Calculated properties

r²SCAN predicts that rhombohedral GaTlF₆ (R3̄) has a volume of 13.3 Å³/atom.

MS1 gives rhombohedral KLaTl₂I₆ (R3) a volume of 50.7 Å³/atom.

r²SCAN predicts that trigonal LiIrTe₂ (P3̄m1) (remark: doubtful) has a mean electron effective mass of 0.52 m_e.

GGA-PBEsol predicts that monoclinic SrMg₃SnN₄ (Cm) (under biaxial strain of +1.5% in the (001) plane) has a volume of 14.3 Å³/atom.